DFT results

MgTiPt4Ga2 [Amm2]
functional: MACE-MPA-0 (machine-learned potential)
shear modulus (Hill average): 39.83 GPa
Young's modulus (Hill average): 109.1 GPa
Poisson's ratio (Hill average): 0.370
longitudinal speed of sound in a polycrystal: 3.843 km/s
transverse speed of sound in a polycrystal: 1.745 km/s
elastic Debye temperature: 233.7 K

HfRhIn5 [P4/mmm]
functional: MACE-MPA-0 (machine-learned potential)
shear modulus (Hill average): 32.73 GPa
Young's modulus (Hill average): 86.37 GPa
elastic constant C11: 120.8 GPa
elastic constant C12: 50.05 GPa
elastic constant C13: 64.81 GPa
elastic constant C33: 117.5 GPa

Ni5CuSi4 [P4/mmm]
functional: MACE-MPA-0 (machine-learned potential)
shear modulus (Hill average): 39.16 GPa
Young's modulus (Hill average): 109.1 GPa
elastic constant C11: 181.6 GPa
elastic constant C12: 157.5 GPa
elastic constant C13: 158.0 GPa
elastic constant C33: 222.8 GPa

Mg2Hg2SSe3 [P3m1]
functional: PET-MAD-S 1.6 (machine-learned potential)
shear modulus (Hill average): 16.33 GPa
Young's modulus (Hill average): 44.04 GPa
elastic constant C11: 71.26 GPa
elastic constant C12: 40.41 GPa
elastic constant C13: 32.90 GPa
elastic constant C33: 80.26 GPa

RbAgSiF6 [P312]
functional: r2SCAN
shear modulus (Hill average): 7.32 GPa
Young's modulus (Hill average): 20.24 GPa
elastic constant C11: 57.96 GPa
elastic constant C12: 49.95 GPa
elastic constant C13: 17.72 GPa

PbSiGe2 [Pmm2]
functional: MACE-MPA-0 (machine-learned potential)
shear modulus (Hill average): 17.68 GPa
Young's modulus (Hill average): 47.16 GPa
Poisson's ratio (Hill average): 0.334
longitudinal speed of sound in a polycrystal: 3.446 km/s
transverse speed of sound in a polycrystal: 1.721 km/s
elastic Debye temperature: 192.9 K

CaO4 [C2/c]
functional: SevenNet-l3i5 (machine-learned potential)
remark: doubtful: it relaxed to a cell whose proportions differ from the given one's by over 8%
shear modulus (Hill average): 14.88 GPa
Young's modulus (Hill average): 42.05 GPa
Poisson's ratio (Hill average): 0.413
longitudinal speed of sound in a polycrystal: 5.770 km/s
transverse speed of sound in a polycrystal: 2.219 km/s
elastic Debye temperature: 332.5 K

ordered CuIn0.5Al0.5O2 [P2/m]
functional: SevenNet-l3i5 (machine-learned potential)
shear modulus (Hill average): 52.72 GPa
Young's modulus (Hill average): 141.6 GPa
Poisson's ratio (Hill average): 0.343
longitudinal speed of sound in a polycrystal: 6.220 km/s
transverse speed of sound in a polycrystal: 3.043 km/s
elastic Debye temperature: 442.8 K

BiY2FeO6 [R3]
functional: MACE-MPA-0 (machine-learned potential)
remark: not the ground state
shear modulus (Hill average): 44.96 GPa
Young's modulus (Hill average): 121.4 GPa
elastic constant C11: 221.4 GPa
elastic constant C12: 128.6 GPa
elastic constant C13: 98.53 GPa
elastic constant C33: 155.8 GPa

Ca2CeIr [Cmcm]
functional: SevenNet-0 (machine-learned potential)
shear modulus (Hill average): 12.23 GPa
Young's modulus (Hill average): 32.11 GPa
Poisson's ratio (Hill average): 0.313
longitudinal speed of sound in a polycrystal: 2.836 km/s
transverse speed of sound in a polycrystal: 1.479 km/s
elastic Debye temperature: 157.4 K

InGaAl5As7 [R3m], in the InGaAl5P7 lattice
functional: r2SCAN
shear modulus (Hill average): 42.03 GPa
Young's modulus (Hill average): 112.0 GPa
elastic constant C11: 177.8 GPa
elastic constant C12: 82.91 GPa
elastic constant C13: 72.80 GPa

Y2Rh5P2 [P4/mmm]
functional: PET-OMat-S (machine-learned potential)
shear modulus (Hill average): 80.39 GPa
Young's modulus (Hill average): 202.7 GPa
elastic constant C11: 244.7 GPa
elastic constant C12: 84.28 GPa
elastic constant C13: 97.31 GPa
elastic constant C33: 224.6 GPa